{"formula": "Heusler Ru₂MnGa", "xc": "r2SCAN", "maximum atomic magnetic moment μ_max [μB]": 3.02, "volume magnetization μ_0M [T]": 0.00, "magnitude of the spin polarization at the Fermi level [%]": 0.00, "energy gain of the FM state over the most stable alternative spin configuration [meV per magnetic atom]": -46}
{"formula": "Mg₈FeAl₁₅O₃₂", "sg": "R3̄m", "xc": "r2SCAN", "remark": "the magnetic order is undecided", "maximum atomic magnetic moment μ_max [μB]": 3.95, "volume magnetization μ_0M [T]": 0.11, "energy gain of the FM state over the most stable alternative spin configuration [meV per magnetic atom]": 0.0}
{"formula": "Ti5Cu", "sg": "Cmmm", "xc": "r2SCAN", "maximum atomic magnetic moment μ_max [μB]": 1.16, "volume magnetization μ_0M [T]": 0.00, "magnitude of the spin polarization at the Fermi level [%]": 0.00, "energy gain of the FM state over the most stable alternative spin configuration [meV per magnetic atom]": -31}
{"formula": "LaIn₂", "sg": "Imma", "xc": "r2SCAN", "maximum atomic magnetic moment μ_max [μB]": 0.16, "volume magnetization μ_0M [T]": 0.05, "magnitude of the spin polarization at the Fermi level [%]": 3, "energy gain of the FM state over the most stable alternative spin configuration [meV per magnetic atom]": 17}
{"formula": "Tb₂Fe₃Al", "sg": "R3̄m", "xc": "r2SCAN", "remark": "4f moments left out", "maximum atomic magnetic moment μ_max [μB]": 2.56, "volume magnetization μ_0M [T]": 0.00, "magnitude of the spin polarization at the Fermi level [%]": 0.00, "energy gain of the FM state over the most stable alternative spin configuration [meV per magnetic atom]": -105}
{"formula": "Ba₈La₁₅TiO₃₂", "sg": "C2/m", "xc": "r2SCAN", "remark": "the magnetic order is undecided", "maximum atomic magnetic moment μ_max [μB]": 0.66, "volume magnetization μ_0M [T]": 0.01, "energy gain of the FM state over the most stable alternative spin configuration [meV per magnetic atom]": 0.0}
{"formula": "La₈SnBi₅", "sg": "I4̄", "xc": "r2SCAN", "maximum atomic magnetic moment μ_max [μB]": 0.27, "volume magnetization μ_0M [T]": 0.11, "magnitude of the spin polarization at the Fermi level [%]": 53, "energy gain of the FM state over the most stable alternative spin configuration [meV per magnetic atom]": 13}
{"formula": "Co₈GaB₁₅O₃₂", "sg": "P1", "xc": "r2SCAN+U", "maximum atomic magnetic moment μ_max [μB]": 2.64, "volume magnetization μ_0M [T]": 0.00, "energy gain of the FM state over the most stable alternative spin configuration [meV per magnetic atom]": -5}
{"formula": "NpTe₃", "sg": "Cmcm", "xc": "r2SCAN+rVV10", "maximum atomic magnetic moment μ_max [μB]": 3.81, "volume magnetization μ_0M [T]": 0.00, "magnitude of the spin polarization at the Fermi level [%]": 0.00, "energy gain of the FM state over the most stable alternative spin configuration [meV per magnetic atom]": -227}
{"formula": "Ca2NiTeO6", "sg": "P21/c", "xc": "r2SCAN+U+rVV10", "maximum atomic magnetic moment μ_max [μB]": 1.71, "volume magnetization μ_0M [T]": 0.00, "energy gain of the FM state over the most stable alternative spin configuration [meV per magnetic atom]": -6}
{"formula": "Zr₅CoSb₃", "sg": "P6₃/mcm", "xc": "r2SCAN+rVV10", "maximum atomic magnetic moment μ_max [μB]": 1.36, "volume magnetization μ_0M [T]": 0.00, "magnitude of the spin polarization at the Fermi level [%]": 0.00, "energy gain of the FM state over the most stable alternative spin configuration [meV per magnetic atom]": -8}
{"formula": "La₃Mn₂Sb₃O₁₄", "sg": "R3̄m", "xc": "r2SCAN+U", "remark": "the magnetic order is undecided", "maximum atomic magnetic moment μ_max [μB]": 4.28, "volume magnetization μ_0M [T]": 0.00, "energy gain of the FM state over the most stable alternative spin configuration [meV per magnetic atom]": -1}